[LDA] rhombohedral Mg₄Rh₃Ir (R-3m, No. 166): electronic density of states near the Fermi level (within about 0.2 eV) = 0.760 states/eV per atom
[PBEsol+SOC] FeCo3Ga4 (P4/mmm) (remark: doubtful): electronic density of states near the Fermi level (within about 0.2 eV) = 0.734 states/eV per atom
[PBEsol] hexagonal TiS (titanium monosulfide) (P6₃/mmc, No. 194), -1.6% equibiaxial strain in (10-10) (remark: doubtful: the average over energy may be far from the value at the Fermi level itself, and can even change the other way): electronic density of states near the Fermi level (within about 0.2 eV) = 0.563 states/eV per atom
[WC] hexagonal CaCu₂Al (P6₃/mmc, No. 194): electronic density of states near the Fermi level (within about 0.2 eV) = 0.458 states/eV per atom